{"formula": "a-InZnO (In:Zn = 1:3)", "case": "In atom (bonded to 5 O; 2.69 Å from the defect) (the higher in coupling of 2 such) at interstitial H (charge +1; as a hydroxyl; nearest metals Zn at 2.4 Å, Zn at 2.5 Å, In at 2.6 Å, In at 2.7 Å and In at 2.7 Å)", "xc": "r2SCAN", "remark": "such values missed their lab check, which had only other elements; a learned potential made the glass", "C_Q (e²qQ/h) of ¹¹⁵In [MHz]": 184, "ηQ": 0.75}
{"formula": "Ir(hfac)(CO)2 adsorbed on Ir(111) precovered with 4.3 C2H5 per nm²", "case": "1.61 nm² cell, hfac: hexafluoroacetylacetonate", "xc": "rev-vdW-DF2", "remark": "this method missed its lab check on clean surfaces", "adsorption energy ΔE_ads (exothermic negative) [eV]": -1.77, "change in adsorption energy relative to the clean surface (positive = weaker binding) [eV]": 1.08}